Computed values

At the RPBE//r2SCAN+rVV10 level, the reaction Si-H* + HfCl4 → Si-HfCl3* + HCl (ligand exchange on a hydrogen-ended surface) on H-passivated Si(110), one H per top Si (1.25 nm² cell) (remark: not checked against measurements) shows an activation barrier from the adsorbed state of 2.39 eV, a ΔE_TS with reactants at infinite separation as reference of 2.65 eV, a reverse barrier from the adsorbed products of 0.57 eV and an overall energy barrier including desorption (largest rise from any state to a later one) of 2.65 eV.
According to HSE06-D3(BJ)//r2SCAN+rVV10, the reaction O-H* + HfCp(NMe2)3 → O-Hf(C5H5)(NMe2)2* + HNMe2 (first ligand exchange) on α-cristobalite SiO2(101) with 4.9 single silanols per nm² (1.63 nm² cell) (remark: r2SCAN+rVV10 missed its lab check on barriers; a lower path may exist) has an activation barrier from the adsorbed state of 0.10 eV, a ΔE_TS with reactants at infinite separation as reference of -1.07 eV, a reverse barrier from the adsorbed products of 1.19 eV and an overall energy barrier including desorption (largest rise from any state to a later one) of 0.58 eV.